Computed values

crystal	symmetry	theory	remark	result
BaMnIrAs2	I-4m2	HSE06	not the ground state	density of states within about 0.2 eV of the Fermi energy 0.431 states/eV per atom; electron spin polarization in an energy window around EF 16.61 %; largest on-site spin moment 4.018 μB
PtAu3	P-6m2	PBEsol	-	density of states within about 0.2 eV of the Fermi energy 0.356 states/eV per atom; average vF 9.343 10⁵ m/s